Q: What does DFT-HSE06 give for interstitial O in non-crystalline In-Zn oxide of metal ratio In:Zn = 1:2 (at a site where it rests at charge 0 as a peroxide ion, with O bonded to Zn at 2.04 Å, Zn at 2.05 Å, Zn at 2.11 Å, and O bonded to Zn at 2.01 Å, Zn at 2.02 Å, Fermi level at the conduction band minimum, against ½O2) (remark: a learned potential made the glass; not checked against measurements, and a related check on crystals missed; one site in one model)?
A: The formation energy at charge 0 is 0.38 eV and the formation energy at charge -2 is -0.07 eV.

Q: What does r2SCAN+rVV10 give for an isolated slab with 8 metal-atom layers built from bulk P21/c HfO2 in the (110) orientation (1 added O (peroxo) per side per 38 Å² cell) (remark: not checked against measurements)?
A: The surface stress component parallel to the 5.25 Å lattice vector (positive = tensile) is -1.35 N/m, the surface stress f⊥ (perpendicular to the 5.25 Å cell edge, positive for tension) is 3.11 N/m and the absolute off-diagonal component of the surface stress tensor, with one axis along the 5.25 Å cell edge is 2.01 N/m.

Q: What does LAK on r2SCAN geometries give for an In atom (bonded to 5 O; 3.66 Å from the defect) at an O vacancy holding one H (charge -1; as H on metal; the missing O was bonded to 2 In and 1 Ga; nearest metals In at 2.0 Å, In at 2.3 Å, Ga at 2.4 Å, Ga at 3.0 Å and Zn at 3.5 Å) in amorphous InGaZnO_x (In/Ga/Zn molar ratio 3/1/2) (remark: such values missed their lab check, which had only other elements; a learned potential made the glass; metals trap two of the electrons, and in HSE06 such forms are almost never as stable as charge +1)?
A: The ¹¹⁵In nuclear quadrupole coupling constant (C_Q) is -340 MHz.

Q: What does DFT-HSE06 give for cobalt at an interstitial site (Co_i) in alpha-gallium(III) nitride (charge +2, spin 3/2, about C3v symmetry, nucleus: Ga with 4 N at 1.84 to 2.09 Å and 1 Co at 2.33 Å, 2.33 Å from the atom with the most spin, mean of 3 alike) (remark: the isotropic part lacks core polarization)?
A: The smallest-magnitude principal value of the ⁶⁹Ga hyperfine tensor is -14.2 MHz, the intermediate-magnitude principal value of the ⁶⁹Ga hyperfine tensor is -15.4 MHz and the ⁶⁹Ga A-tensor eigenvalue of largest magnitude is -16.4 MHz.

Task: estimate the DFT-r2SCAN result for Sn-doped SiGe (F-43m, 2.2×10²⁰ cm⁻³, 0.926% of Si sites substituted) (ordered alloy phase, periodic dopants in the neutral charge state, undoped r2SCAN lattice vectors, spin-orbit effects omitted) (remark: not checked against measurements).
Answer: electron–dopant coupling strength (RMS matrix element × cell volume, Δk = 0.38 Å⁻¹, 0.00 eV from the CB edge) 24 eV Å³

Task: estimate the ωB97X-D3(BJ) result for gaseous PbMe2⁻ (doublet, anion of: dimethyllead).
Answer: zero point energy (ZPE) 1.864 eV

Q: What does DFT (LDA) give for P21/c ZrO2 with 6.25% of the cations replaced by Sc and 6.25% by Ta (zero pressure, one Zr28Sc2Ta2O64 SQS) (remark: not checked against measurements)?
A: The calculated band gap Eg (counting any defect levels) is 3.5 eV.

Q: What does r2SCAN+rVV10 give for monoclinic (P21/c) ZrO2 with Al on 6.25% of the cation sites and compensating vacancies on 1.56% of the O sites (clamped to the polar phase's (001) plane at +2% biaxial strain, in its own lowest orientation, one quasi-random Zr30Al2O63 cell)?
A: The effective coordination number (ECN) of Al is 5.1, the average bond distance of Al to its bonded neighbors is 1.916 Å, the effective coordination number (ECN) of Zr is 6.5, the average bond distance of Zr to its bonded neighbors is 2.132 Å, the effective coordination number (ECN) of O is 3.3 and the average bond distance of O to its bonded neighbors is 2.118 Å.

Q: What does B2GP-PLYP-D3(BJ)//ωB97X-D3(BJ) give for F-atom loss on electron ionization of gaseous HfF4(CO) (products: HfF3(CO)⁺ + F + 2 e⁻) (remark: not checked against measurements)?
A: The 0 K thermochemical threshold energy is 13.77 eV.

Task: estimate the r2SCAN on r2SCAN+rVV10 geometries result for a surface W atom (bonded to 10 W, and to Cl and Mo of the adsorbate; level with the adsorbate-free surface's top heavy atom; one of 2 alike) beside reacted MoO2Cl2 (split into ClMoO2 (on W) and Cl (on W)) on W(110) (clean surface) (adsorbate coverage of 0.88 per nm²) (remark: other products may be lower).
Answer: Bader charge on W in the ground state 0.12 e, atoms-in-molecules (AIM) charge on W with the core vacancy present and its charge counted -0.47 e and spread of initial-state W 4f7/2 binding-energy shifts over like sites (maximum minus minimum) 0.29 eV

Task: estimate the PBE0-D3(BJ)//ωB97X-D3(BJ) result for the gas-phase dissociative ionization e⁻ + GaMe(OAc) → Ga(OAc)⁺ + CH3 + 2 e⁻ (remark: not checked against measurements).
Answer: 0 K thermochemical threshold energy 9.93 eV

Task: estimate the HSE06-D3(BJ) on r2SCAN+rVV10 geometries result for a bilayer of α-In2Se3 (fourfold side up) on α-In2Se3 (fourfold side down) in AbBcA AcBbA stacking (under a normal load of 1 GPa, stacking sequence read from the bottom, uppercase = anion) (remark: not checked against measurements; a layer's own planes slip at some shifts, so it may keep its form only by symmetry; sensitive to the layer spacing, which this method didn't relax).
Answer: energy (enthalpy) relative to AbBcA BaCcB stacking 231.46 meV per unit cell

Task: estimate the r2SCAN+rVV10 result for a 4-layer stack of GaS in AbbA BccB AbbA BccB stacking (stacking sequence read from the bottom up, capital letters denote anions).
Answer: perpendicular separation of neighbouring atomic planes across the gap between layers 1 and 2 from the bottom 3.186 Å, perpendicular separation of neighbouring atomic planes across the gap between layers 2 and 3 from the bottom 3.180 Å and perpendicular separation of neighbouring atomic planes across the gap between layers 3 and 4 from the bottom 3.186 Å

Task: estimate the ωB97M-V//ωB97X-D3(BJ) result for the gas-phase dissociation InMe2(OiPr) → InMe2 + OiPr (remark: not checked against measurements).
Answer: 0 K bond dissociation energy 3.45 eV

Q: What does ωB97M-V//ωB97X-D3(BJ) give for the gas-phase dissociation HfCl4(NHMe2) → HfCl3(NHMe2) + Cl (remark: not checked against measurements)?
A: The 0 K bond dissociation energy is 5.13 eV.

Task: estimate the DFT-PBEsol result for Hf-substituted perovskite SrTiO3 (1 Hf on Ti sites per 4 formula units) ((111) film clamped to the lattice of SrRuO3, space group P1, pseudocubic axes a ≤ b ≤ c, single domain at 0 K and fixed strain) (remark: the same calculation in r2SCAN+rVV10 missed its lab check; functionals disagree over twofold along one direction; for one orientation of the dopants; the cell is polar, so this may be a frozen ferroelectric's response; omits the quantum motion that keeps real SrTiO3 non-polar).
Answer: smallest principal value of the zero-frequency dielectric tensor 53.5, intermediate principal static relative permittivity 165 and maximum principal static relative permittivity 191

Task: estimate the ωB97M-V//PBE0-D3(BJ) result for the gas-phase reaction Se(SiH3)Cl → SeCl + SiH3.
Answer: DH_298 (bond dissociation enthalpy) 294.3 kJ mol⁻¹, ΔGr at 298 K and 1 bar 252 kJ mol⁻¹, ΔGr at 500 K and 1 bar 223 kJ mol⁻¹ and ΔGr at 700 K and 1 bar 195 kJ mol⁻¹

Task: estimate the HSE06-D3//r2SCAN+rVV10 result for 1,3-dimethylimidazol-2-ylidene adsorbed on amorphous SiO2 with 4.1 F per nm² (associative (non-dissociative) adsorption at 0.69 nm⁻²) (remark: not checked against measurements; one small patch, and a learned potential made the glass; the surface is metastable, as it has a lower form).
Answer: adsorption energy, negative when adsorption is favourable -1.60 eV

Task: estimate the r2SCAN+rVV10 result for monoclinic (P21/c) ZrO2 with N on 3.12% of the anion sites and compensating vacancies on 1.56% of the O sites (stress-free, Zr32O61N2 cell) (remark: not checked against measurements).
Answer: total energy difference with respect to the polar Pca2_1 polymorph -40.9 meV per formula unit

Q: What does ωB97M-V without VV10//ωB97X-D3(BJ) give for gaseous InH3(NHMe2) (name: (dimethylamine)trihydridoindium)?
A: The permanent electric dipole moment is 4.67 D.

Q: What does DFT-r2SCAN give for V_O defect in amorphous In-Ga oxide, In/Ga = 1/2 (Δμ = 0 relative to ½O2, EF = CBM, sample 4 with 180 atoms) (remark: a learned potential made the glass; not checked against measurements; corrected for the glass's own relaxation)?
A: The formation energy of the most stable site plus percolation barrier for migration, charge +2 is 3.33 eV.

Task: estimate the r2SCAN+rVV10 result for H2O on an amorphous Ta2O5 film surface with [OH] = 4.7 nm⁻² (associative (non-dissociative) adsorption at 0.79 nm⁻²) (remark: one small patch, and a learned potential made the glass; the surface is metastable, as it has a lower form).
Answer: Bader charge on the adsorbate (net, positive for electron loss) 0.07 e and vacuum level shift ΔE_vac due to adsorption -0.02 eV

Task: estimate the r2SCAN on r2SCAN+rVV10 geometries result for Al in place of Hf paired with a vacancy of O at the 180° domain wall on (010) in polar orthorhombic (Pca21) Hf0.5Zr0.5O2 (with the tetragonal pattern kept and the polar layers in register, cations ordered in planes that alternate along c, charge +1, defect at (0, 0, 0) and (0.25, -0.25, 0.25) of the non-polar parent's cell, 3-fold O site, one defect per 53 Å² of wall) (remark: not checked against measurements; the defect partly reverses its neighbours; the wall slides freely from some places; uncorrected for its images' field, which can attract the wall).
Answer: domain-wall binding energy of the defect (positive = bound) 0.283 eV

Q: What does scalar-relativistic r2SCAN give for an isolated pair of neutral O and Cl atoms (lowest electronic state found, head-on collision, by centre-of-mass energy) (remark: not checked against measurements)?
A: The closest-approach distance at 1 eV is 1.222 Å, the closest-approach distance at 3 eV is 1.172 Å, the closest-approach distance at 10 eV is 1.066 Å, the closest-approach distance at 30 eV is 0.925 Å, the closest-approach distance at 100 eV is 0.739 Å and the closest-approach distance at 300 eV is 0.543 Å.

Task: estimate the DFT-HSE06 result for Y on C's site in C (Fd-3m) (charge -1) (remark: from a small supercell, whose images affect the defect strongly).
Answer: direction-independent on-site spring constant k of yttrium 35.0 eV/Å²

Task: estimate the ωB97M(2)//PBE0-D3(BJ) result for the gas-phase reaction [Ti(NH2)4]2 → 2 Ti(NH2)4 (remark: not checked against measurements).
Answer: dissociation enthalpy at 298 K 118.5 kJ mol⁻¹

Task: estimate the ωB97X-D3(BJ) result for gaseous [(AlI3)2]⁺ (doublet, rearranged, cation of: aluminium triiodide dimer).
Answer: Al–Al distance 3.201 Å and shortest Al–I distance 2.398 Å

Task: estimate the RPBE result for vanadium (V, which isn't a vacancy) on Ti's site in C54 TiSi2 (Fddd) (remark: not checked against measurements).
Answer: defect relaxation volume -4.7 Å3, slope of the defect formation energy versus biaxial strain in the (001) plane (tensile positive) 61 meV/% and formation energy change per unit tensile strain under [100] uniaxial stress 28 meV/%

Q: What does r2SCAN+rVV10 give for the band of the rock of GeH3 bonded to Ge (2 modes per cell) at the reacting site after the step GeH4(g) → GeH3* + H* (at the two atoms of one dimer (bare Ge and bare Ge)) on otherwise hydrogen-saturated 2×1 silicon (001) surface (2.4 nm² surface cell) (remark: the product may have lower forms)?
A: The intensity-weighted mean harmonic frequency is 456 1/cm and the harmonic vibrational frequency upon H-to-D isotopic substitution is 334 1/cm.

Q: What does DFT-HSE06 give for an O vacancy in amorphous In-Ga oxide (In:Ga = 3:1) (180-atom sample no. 8, Fermi level at the conduction band minimum, against ½O2) (remark: a learned potential made the glass; not checked against measurements; corrected for the glass's own relaxation)?
A: The minimum formation energy among the sites for charge +2 is 1.05 eV.

Q: What does DFT-HSE06 give for w-AlN:Ga with Ga at 83.3% of cation sites (zero pressure, one Ga40Al8N48 SQS) (remark: not checked against measurements)?
A: The a is 3.170 Å and the lattice parameter c is 5.147 Å.

Q: What does DFT-HSE06 give for polar orthorhombic ZrO2 whose cation sites are 3.12% Al and 3.12% Ga, with 1.56% of the O sites vacant to compensate (at zero stress, single quasirandom Zr30AlGaO63 supercell without domain walls, tensor axes: 1 long axis, 3 along P (P = 0 in fluorite)) (remark: not checked against measurements; functionals disagree widely)?
A: The piezoelectric coefficient d33 is -0.8 pm/V and the effective piezoelectric coefficient d33,f of a clamped film along c is -2.85 pm/V.